C diffusion along the Σ11 (332)[1-10] symmetric tilt grain boundary in bcc Mo by r²SCAN (remark: this method missed its lab check) -> excess energy of C on a substitutional site over the most favorable C configuration there 2.14 eV, energy of C in the interstitial position above its ground-state configuration there 0.00 eV
C diffusion along the coincidence interface of Ir(111) with two sheets of graphene, commensurate 13:16 surface cells, θ = 13.9°, ε(graphene) = -0.5%, -0.5% by r2SCAN+rVV10 (remark: the same calculation in r2SCAN missed its lab check; an idealized interface) -> excess energy of C on a substitutional site over the most favorable C configuration there 1.96 eV, energy of C in the interstitial position above its ground-state configuration there 0.00 eV